DFT results

PBE+D4 run on Ba3P4 (0 1 0) surface (space group Fdd2), 9.2 Å thin film finished: ionization energy = 2.65 eV
SevenNet-l3i5 (machine-learned potential) run on MnP-type NiSi (0 0 1) surface, 11.3 Å thin film finished: surface energy γ = 1.69 J m⁻²